First-principles data

## BiTiO3 (#160)
PBEsol results
ΔH_f: -2.1 eV per atom

## GeSi7 (#6), under uniaxial strain of -1.2% in the [001] direction
r2SCAN results
remark: without LO-TO splitting
highest Γ-point phonon frequency: 512 1/cm

## Al3InN4 (#8), under uniaxial strain of -0.75% in the [010] direction
vdW-DF-C09 results
theoretical smallest valence-to-conduction band gap at the same k-point: 2.358 eV

## Ta5CrC6 (#65)
WC results
magnetization M: 0.2 Bohr magnetons per atom